First-principles data

Crystal; Symmetry; Functional; Modulus of rigidity (G) [GPa]; Young's modulus [GPa]; Poisson's coefficient ν; ρ_calc [g/cc]; Incompressibility K [GPa]; Universal elastic anisotropy index
InPd3Zr8; P4/mmm, no. 123; r2SCAN; 42.9; 115; 0.34; 7.77; 119; 1.6
Pt9Sc2Sb; P4/mmm, no. 123; r2SCAN; 75.7; 203; 0.34; 17; 215; 0.21
Ta2FeS6; Cm, no. 8; r2SCAN+rVV10; 29.2; 73.7; 0.26; 6.13; 37.0; 5.6
Zn4MgY2; C2/m, no. 12; r2SCAN; 39.1; 98.6; 0.26; 5.53; 68.3; 0.60